With HSE06, we obtain for Be2Cd2SeTe3 [Fmm2] a calculated direct band gap of 2.184 eV.
Calculations on tetragonal W₂ZnCaO₈ [I4̄] with PET-OMAD-S (machine-learned potential) yield an atomic volume of 12 Å³/atom.
With SevenNet-0 (machine-learned potential), we obtain for trigonal CrNaCsCl₆ [P312] a ΔEf of -1.5 eV atom⁻¹.
Calculations on tetragonal Al₄RhSrSi₂ [P4/mmm] with SG4 yield a DOS near EF (about ±0.2 eV) of 0.227 states/eV per atom.
With PBE0-1/3, we obtain for tetragonal GaBAs₂ [P4̄m2] a calculated energy band gap of 2.4 eV.
With r2SCAN+rVV10, we obtain for cubic SnNiNb [F4̄3m] (at 3 GPa) an atomic volume of 17 Å³/atom.
Calculations on monoclinic Ga₂AlInAs₂Sb₂ [Pm] with r2SCAN yield a ΔEf of -0.3 eV atom⁻¹.
Calculations on orthorhombic Cu₄Zr₂SiGe₃ [Amm2] with MACE-MPA-0 (machine-learned potential) yield a ΔEf of -0.4 eV atom⁻¹.
With r2SCAN+rVV10, we obtain for orthorhombic Au₅AgPtCd [Immm] a DOS near EF (about ±0.4 eV) of 0.308 states/eV per atom.
With LDA, we obtain for CdSnGeO5 [C2/c] a me* of 0.24 mₑ.
With HSE06, we obtain for GaTa₂C MAX phase (ε_[11̄00] = -1.2%, uniaxial) an atomic volume of 14 Å³/atom.
Calculations on orthorhombic PtW [Pmma] with HSE06 yield a bulk modulus K of 332 GPa.